Formula & Symmetry & System & Functional & Remark & Result \\
\hline
tetragonal rutile tin dioxide & - & Zn–N defect pair (Zn$_{Sn}$–N$_{O}$), charge 0, spin 1/2, about C1 symmetry, nucleus: O with 1 N at 1.34 Å, 1 Zn at 2.15 Å and 1 Sn at 2.27 Å, part of the defect, 1.34 Å from the atom with the most spin & DD-PBE0 on HSE06 geometries & - & isotropic ¹⁷O hyperfine coupling a -29.7 MHz; axial ¹⁷O hyperfine coupling b (A∥ = a + 2b) -44.0 MHz; net spin on the atom (in its Voronoi cell) 0.243 electrons \\
acac* → CH$_3$C(O)CC(CH$_3$)O* + H* on Co/Si-terminated CoSi$_2$(110) & - & acac: acetylacetonate & harmonic transition-state theory on r2SCAN+rVV10//rev-vdW-DF2 & the same calculation in rev-vdW-DF2 missed its lab check on barriers; the surface itself rearranges & log10 of the backward rate constant in s⁻¹ (300 °C, per site at unit coverages) 8.6 \\
gallium on the aluminum site near the interface of a-Al$_2$O$_3$ on a-InGaZn$_4$O$_7$ & - & site in the amorphous Al$_2$O$_3$ film, 1.8 Å off interface 2, CN = 5 (O) & hybrid DFT (HSE06) & one site in one model & net spin moment (charge state 0) 0.00 μB; length of the Ga atom's shortest bond, to O (charge state 0) 1.839 Å; intrinsic atomic orbital (IAO) charge of the Ga atom (charge state 0) 1.06 e \\
amorphous Ga-Zn oxide (Ga:Zn = 1:2) & - & Zn atom (bonded to 4 O at 1.95 to 2.04 Å), defect-free, quenched sample 7 & LAK on r2SCAN geometries & such values missed their lab check; a learned potential made the glass & quadrupole coupling C_Q of ⁶⁷Zn 20.3 MHz \\
subsurface interstitial H under the stepped Ru(10-15) surface & - & 1.0 H atoms/nm², most stable site 2.15 to 4.3 Å deep & BEEF-vdW on rescaled rev-vdW-DF2 geometries & - & absorption energy (H taken from gaseous ½ H2, negative if exothermic) 0.50 eV \\
substrate-free Hf$_{0.5}$Zr$_{0.5}$O$_2$ film 12 cation layers thick, cut parallel to the (100) plane of the tetragonal P42/nmc crystal & - & indexing cell: 3.6 × 3.6 × 5.2 Å, cation order: alternating Hf/Zr planes, adsorbates: none & r2SCAN+rVV10 & not checked against measurements & effective coordination number in cation layer 1 (counted from the surface, mean of both faces) 5.6; effective coordination number in cation layer 2 (counted from the surface, mean of both faces) 6.6; effective coordination number in cation layer 3 (counted from the surface, mean of both faces) 6.2; effective coordination number in cation layer 4 (counted from the surface, mean of both faces) 6.6; effective coordination number in cation layer 5 (counted from the surface, mean of both faces) 6.3; effective coordination number in cation layer 6 (counted from the surface, mean of both faces) 6.5 \\
amorphous indium-zinc oxide (1:2 In:Zn) & - & O atom (bonded to 3 In and 1 Zn; 3.20 Å from the defect) at an O vacancy with one H 2.5 Å away (charge -1; as H on metal; the missing O was bonded to 1 In and 3 Zn; the metals nearest to the vacant site are In at 1.6 Å, Zn at 1.8 Å, Zn at 1.8 Å, Zn at 2.1 Å and In at 3.4 Å) & HSE06 on r2SCAN geometries & such values missed their lab check; a learned potential made the glass; it may ionize in a larger cell; metals trap two of the electrons, and in HSE06 such forms are almost never as stable as charge +1 & quadrupole coupling C_Q of ¹⁷O 3.04 MHz \\
a-SiO$_2$ with 2.1 OSi(CH3)3 and 2.1 OH per nm² & - & recoil ejection of Si(CH3)3 from the surface, COM kick to Si(CH$_3$)$_3$ along the outward normal, 1 Si-O bond to slab, group's Si at depth 2.09 Å from topmost atom, A$_{cell}$ = 1.45 nm², T = 0 K & RPBE on r2SCAN geometries & not checked against measurements; a learned potential made the glass & frozen-atom removal energy (to take neutral Si(CH3)3 far away with every atom frozen) 5.29 eV \\
regular Si atom (as a self-trapping site) near the interface of amorphous SiO2 on amorphous InGaZnO4 & - & site in the amorphous InGaZnO$_4$ film, 0.1 Å off interface 2, CN = 4 (O) & TASK & one site in one model; shallow levels aren't counted & stable charge across the gap of amorphous InGaZnO4 0.00 e \\
amorphous In-Ga-Zn-O (In:Ga:Zn = 3:1:2) & - & metal with a share of the trapped electrons at an O vacancy (charge 0) & LAK on r2SCAN geometries & such values missed their lab check, which had only other elements; a learned potential made the glass; some sites may ionize in a larger cell; some sites include a lasting rearrangement of the glass & size of the quadrupole coupling C_Q of ¹¹⁵In (mean over the 11 sites where it's bonded to 5 O) 192 MHz \\
cobalt & P6$_3$/mmc & [$\bar{1}$2$\bar{1}$0]-oriented step edge, as found on vicinal surfaces inclined toward (0001), on the (10$\bar{1}$1) face, (20$\bar{2}$3) vicinal slab, no reconstruction, step height 1 layer, terrace width 10.0 Å, short first interlayer spacing on the terrace, second-lowest-energy step-edge termination (PBEsol), minimum coordination number 7 at Co, evaluated at the Co site of coordination number 7 within 2.92 Å & DFT-PBEsol & - & outward displacement from the bulk site (normal to the vicinal surface) -0.13 Å; mean change in its bond lengths from the bulk -2.1 %; centre of its occupied d states (relative to the Fermi level) -1.97 eV; atomic magnetic moment 1.77 μB \\
Si(100)-(2×1):H with one H bonded to each Si of every dimer & - & band of the wag of CH2 bonded to two C (one mode per cell) at the reacting site after the step Si-H* + Si(nPr)Cl3 → Si-Si(nPr)Cl2* + HCl, 1.2 nm² per periodic cell & rev-vdW-DF2 & not checked against measurements; the product may have lower forms & infrared intensity (per cell, field normal to the surface) 0.3 km/mol \\
amorphous In-Ga-Zn oxide (In:Ga:Zn = 4:1:1) & - & In atom (bonded to 6 O at 2.13 to 2.53 Å), defect-free, quenched sample 7 & LAK on r2SCAN geometries & such values missed their lab check, which had only other elements; a learned potential made the glass & quadrupole coupling C_Q of ¹¹⁵In 168 MHz \\
Zn$_2$SnO$_4$ (P$_{4122}$) with Al at 3.1×10²¹ cm⁻³ on 12.5% of Zn sites & - & neutral impurity under periodic boundary conditions, site surrounded by 6 O, cell held at the undoped r2SCAN lattice, without spin-orbit coupling & DFT (r2SCAN) & not checked against measurements; the valence band edge is ill-defined & shift on doping of the lowest level into which the valence band edge splits -1.587 eV; spectral weight of the lowest level into which the valence band edge splits 9 %; shift on doping of the second-lowest level into which the valence band edge splits -0.095 eV; spectral weight of the second-lowest level into which the valence band edge splits 48 %; shift on doping of the third-lowest level into which the valence band edge splits 0.071 eV; spectral weight of the third-lowest level into which the valence band edge splits 26 % \\
amorphous-phase Ga$_2$O$_3$ & - & one N2 molecule, at one cell's bottleneck, in a ring of 5 Ga and 5 O atoms, centred 1.68 Å from the nearest atom of the undisturbed glass, closest contact N to O 2.17 Å & r2SCAN+rVV10 & a learned potential made the glass; for the intact gas, which may also react with the glass; a lower path may be missing & length of the hop over the barrier 4.9 Å; largest net move of an atom of the glass in the hop over the barrier 1.5 Å; barrier of that single hop from its shallower side (at coarser settings) 1.25 eV; barrier of that single hop from its deeper side (at coarser settings) 1.46 eV \\
hydroxylated α-Al$_2$O$_3$(0001) (5.1 nm⁻² terminal OH, 5.1 nm⁻² bridging OH) & - & etch step *Al + *OH + HI(g) → *Al-I + H2O(g) (HI turning OH into H2O), A$_{cell}$ = 1.37 nm² & rev-vdW-DF2//r2SCAN+rVV10 & not checked against measurements; a higher saddle may lie on the way; the saddle covers only a later part of the step; the saddle may be that of another motion & activation barrier (from the start of the path) 0.02 eV; transition-state energy (relative to the separated reactants) -0.78 eV; overall barrier (largest rise from any state to a later one, desorption included) 0.76 eV \\
CoCp2 adsorbed on a free monolayer of WS2 & - & coverage 0.72 × 10¹⁴ cm⁻², molecular state & RPBE-D3//r2SCAN+rVV10 & not checked against measurements; the gap nearly closes, so it's sensitive to the cell and method & adsorption energy (negative if bound) -0.58 eV \\
amorphous indium-gallium oxide (1:5 In:Ga) & - & In atom (neighbours O at 2.06, 2.10, 2.12, 2.15 and 2.33 Å; nearest metal Ga at 2.94 Å), defect-free, melt-quenched sample 7 & DFT (r2SCAN) & not checked against measurements; a learned potential made the glass & initial-state In 1s binding-energy shift (relative to its element's mean in the defect-free film) 0.12 eV \\
the aqueous cleavage of the Si-Si bond of SiH(OSiH3)(SiH3)-SiH3 (a cluster model of silicon's native oxide) by acid hydrolysis with H3O⁺ & - & 3 further explicit waters, etchant at 1 mol/L, direct path with no adduct & ωB97M-V/C-PCM//B3LYP-D4 & this method missed its lab check; probably too high, as the hydronium must stay beside the bond & Gibbs energy of the reactant complex relative to the separated reactants (25 °C) 47.9 kJ/mol; Gibbs energy of the transition state relative to the separated reactants (Si-O forms, Si-Si breaks and 2 H transfers, 25 °C) 175.8 kJ/mol; Gibbs energy of the product complex relative to the separated reactants (25 °C) -46.3 kJ/mol \\
alpha-germanium & - & S–vacancy pair (V$_{Ge}$–S$_{Ge}$), energetically preferred configuration in each charge state & DFT (r2SCAN) & the spin is unsure & transition level above valence band (0/-1) 0.16 eV; pressure coefficient of the transition level's height above the valence band (0/-1) -7 meV/GPa; pressure coefficient of the transition level's depth below the conduction band (0/-1) 54 meV/GPa \\
rutile germania & - & vacancy–Si defect pair (V$_{O}$–Si$_{Ge}$), charge state 0, C_2v symmetry & PBEsol at r2SCAN's lattice & - & bond length Si-O (the shortest at the defect) 1.684 Å \\
B4 zinc oxide & - & substitutional Mo impurity at the Zn site (Mo$_{Zn}$), net spin moment: 1 μB for charge +3, 2 μB for charge +2 & hybrid DFT (HSE06) & such values missed their lab check & relaxation energy (charge +3, from the geometry of charge +2) 0.99 eV; Huang Rhys factor (charge +3, from the geometry of charge +2) 28; effective phonon energy (charge +3, along the +3/+2 configuration coordinate) 32 meV; relaxation energy (charge +2, from the geometry of charge +3) 1.06 eV; Huang Rhys factor (charge +2, from the geometry of charge +3) 29; effective phonon energy (charge +2, along the +3/+2 configuration coordinate) 32 meV \\
gas-phase dissociation SnMe3(NMe2) → SnMe3 + NMe2 & - & - & CCSD(T)//ωB97X-D3(BJ) & not checked against measurements & bond dissociation energy at 0 K 2.83 eV \\
TiN(001)/a-HfO$_2$/TiN(001) stack & - & O atom (bonded to 3 Hf at 2.01 to 2.20 Å; 3.1 Å from the defect's centre; 4.3 Å into the amorphous HfO2 from the electrode's outer plane) at interstitial N (2.2 Å into the amorphous HfO2 from the electrode's outer plane) in a stack & r2SCAN ΔSCF & atoms' shifts narrowly missed their lab check; one small model of the interface; the stack has a lower, rebuilt form; includes a wider rearrangement of the stack; the shift's zero is unsure by a few tenths of an eV & core-level O 1s binding-energy shift (relative to the mean line 3 to 5.5 Å from the metal in the amorphous HfO2 without the defect) -0.93 eV \\